According to DFT (r2SCAN), NiSi2 (nickel disilicide) (No. 225) (fluorite-type structure, in tension along [110], other stresses relaxed) (remark: past the first instability in r2SCAN) has a shortest Ni–Si bond length at peak stress among bonds present in the unstrained crystal of 2.29 Å, a length of the longest original Ni–Si bond at the stress maximum of 2.61 Å, a minimum Si–Si distance at maximum stress among atoms that are neighbors in the unstrained crystal of 2.36 Å and a length of the longest original Si–Si bond at the stress maximum of 2.98 Å.